DFT results

formula	case	functional	remark	binding energy (positive if bound) relative to 2 separate atoms of interstitial F 8.4 Å into the Si0.75Ge0.25 (Fermi level at the VBM of Si0.75Ge0.25) [eV]	binding energy (positive if bound) relative to 2 separate atoms of interstitial F 8.4 Å into the Si0.75Ge0.25 (Fermi level at mid-gap of Si0.75Ge0.25) [eV]	binding energy (positive if bound) relative to 2 separate atoms of interstitial F 8.4 Å into the Si0.75Ge0.25 (Fermi level at the CBM of Si0.75Ge0.25) [eV]
O vacancy with added 2 F near the interface of SiO2 on Si0.75Ge0.25(001) strained to Si	at a depth of 0.3 Å in the Si0.75Ge0.25 from interface 1	HSE06	one site in one model; includes a wider rearrangement of the stack; not checked against measurements	3.68	4.59	4.12